Computed values

## Li2BaCd2Ge2 (space group R-3m)
PBEsol results
computed band gap: 0.00 eV